Computed values

According to r²SCAN, a Fe4Al3Ge(110) slab (space group P4/mmm, No. 123) (top layer Fe4Al3Ge, then Fe4Al3Ge) has an outer atoms move out from slab middle (Al) of 0.16 Å and an outer atoms move out from slab middle (Ge) of 0.40 Å. At the r²SCAN level, an Ag2BeGeS4(110) slab (space group I-4, No. 82) (top layer half a plane of AgBe, then S) shows an outer atoms move out from slab middle (Ag) of -0.61 Å and an outer atoms move out from slab middle (Be) of -0.93 Å.